According to HSE06, Lu2OSeF2 in #166 (+1% biaxial strain in the (11-20) plane) has a calculated minimum direct energy gap of 3.688 eV.

According to HSE06, BaYAgTe3 in Cmcm has a calculated minimum direct energy gap of 1.722 eV.

According to r2SCAN0, Ba2LuAsO6 in #225 has a calculated minimum direct energy gap of 6.161 eV.

At the evGW0@r2SCAN level, In4GaP4Sb in #44 (at 3 GPa) shows a calculated minimum direct energy gap of 1.087 eV.

According to M06-2X, TaPtAl intermetallic in #216 (-3.6% uniaxial strain along [110]) (remark: doubtful) has a calculated minimum direct energy gap of 3.005 eV.

According to LDA, molybdenum trisulfide in #60 has a calculated minimum direct energy gap of 0.988 eV.

At the MGGAC level, GaAsS3Se in P1 shows a calculated minimum direct energy gap of 2.503 eV.

According to HSE03, InAl3N4 in P3m1 (at 16 GPa) has a calculated minimum direct energy gap of 2.518 eV.

At the HSE06+D3(BJ) level, HfSnS2Se2 in Cm shows a calculated minimum direct energy gap of 1.029 eV.

According to HSE06, Mg3ZnO4 (magnesium zinc oxide) in #187 has a calculated minimum direct energy gap of 4.522 eV.

According to PBEsol, CaAg2SiTe4 in I-42m has a calculated minimum direct energy gap of 1.151 eV.

According to HSE06, Al2BP3 in #156 (-0.5% biaxial strain in the (0001) plane) has a calculated minimum direct energy gap of 2.171 eV.

At the HSE06 level, Ga3Al2PAs4 in #160 (-2.4% uniaxial strain along [11-20], other dimensions held) shows a calculated minimum direct energy gap of 1.984 eV, a strain energy of 6.204 meV per atom and a stress along the uniaxial loading direction (positive for tension) of -3.767 GPa.

According to optB88-vdW, Ge3Si7 in #44 (+0.5% uniaxial strain along [010]) has a calculated minimum direct energy gap of 0.487 eV.

According to B3LYP, In3PAsSb in Cm has a calculated minimum direct energy gap of 0.572 eV.

At the B1WC level, Ba2SrS3 (barium strontium sulfide) in #164 shows a calculated minimum direct energy gap of 3.410 eV.

According to DD-r2SCANH, YCd2AsO6 in #146 has a calculated minimum direct energy gap of 4.480 eV.

According to HSE06, Al5AsSb4 in #160 (-2.4% biaxial strain in the (0001) plane) has a calculated minimum direct energy gap of 1.192 eV.

At the PBEsol level, RbKSb2S4 in #5 (+1.6% biaxial strain in the (001) plane, other dimensions held) shows a calculated minimum direct energy gap of 1.665 eV.

At the WC level, KAgZrF6 (potassium silver zirconium fluoride) in #149 (at 10 GPa) shows a calculated minimum direct energy gap of 3.062 eV.

According to evGW0@r2SCAN, wolframite-type indium niobate has a calculated minimum direct energy gap of 5.303 eV.

According to HISS, Ca6ZrSe8 in Fm-3m (-1.2% biaxial strain in the (111) plane) has a calculated minimum direct energy gap of 2.865 eV.

According to DD-r2SCANH, Sn2SeS3 in #166 (+2.4% biaxial strain in the (0001) plane, other dimensions held) has a calculated minimum direct energy gap of 1.875 eV.

According to HSE06, Rb2TlTaSe4 in I-42m has a calculated minimum direct energy gap of 3.109 eV.

At the HSE06 level, Au2CdSiTe4 in #121 shows a calculated minimum direct energy gap of 0.313 eV.

According to optB88-vdW, Rb2BaMgSb2 (rubidium barium magnesium antimonide) in #115 has a calculated minimum direct energy gap of 0.705 eV.

At the r2SCANh level, rhombohedral potassium niobate in #160 (+2% biaxial strain in the (0001) plane, other dimensions held) shows a calculated minimum direct energy gap of 4.714 eV.

According to HISS, SrAg4P2 (strontium silver phosphide) in #166 (remark: doubtful) has a calculated minimum direct energy gap of 0.206 eV.

According to optB88-vdW, YSc2In2N5 (yttrium scandium indium nitride) in #8 (+4.5% biaxial strain in the (001) plane) has a calculated minimum direct energy gap of 1.391 eV.

At the B3LYP level, wolframite-type gallium tantalate (-1.2% biaxial strain in the (001) plane) shows a calculated minimum direct energy gap of 5.578 eV, a strain energy of 3.628 meV per atom and a mean in-plane stress (negative in compression) of -4.549 GPa.

According to HSE06, ZnAl2O4 spinel in Fd-3m (-2% biaxial strain in the (110) plane) has a calculated minimum direct energy gap of 6.056 eV.

According to PBEsol+U, SrZn2O3 (strontium zinc oxide) in #71 has a calculated minimum direct energy gap of 2.237 eV.